First-principles data

We ran PBE0 on potassium sulphide (K$_{2}$S) (space group Fm-3m, cubic) and found that its calculated widest gap near the Fermi level is 4.042 eV and its calculated gap between filled and empty levels is 4.042 eV.
We ran PET-MAD-S 1.6 (machine-learned potential) on chalcostibite copper antimony disulfide(010) surface (7.7 Å thick) and found that its surface energy is 0.29 J/m2.
We ran r²SCAN on a neutral O$_{i}$ center in AuSn$_{4}$ (space group C2/c, monoclinic) (supercell size: 30 atoms, chemical potential limit: Au-rich) and found that its formation energy is -1.97 eV.
When a Sb$_{W}$ center in ordered W$_{0.5}$Mo$_{0.5}$Te$_{2}$ (space group P-6m2, hexagonal) (1-in-4 replacement) is calculated with rev-vdW-DF2, the lattice constant c is 14.56 Å, the mean distance from the doped site to its 6 nearest neighbours is 2.993 Å and the change in volume per atom is 5.122 %.
We ran PW91 on CoNi2Si6 (space group Immm) and found that its density of states within about 0.4 eV of the Fermi level is 0.190 states/eV per atom.
When Zr2Ti2VN5 (space group Imm2) is calculated with PET-OMat-S (machine-learned potential), the volume is 10.6 Å³/atom.
We ran GFN1-xTB (tight binding) on ordered InAs$_{0.75}$Sb$_{0.25}$ (space group I-42m, tetragonal) and found that its volume is 29.7 Å³/atom.
When Co2NiSi6 (space group Immm) is calculated with PET-MAD-S 1.6 (machine-learned potential), the volume is 12.6 Å³/atom.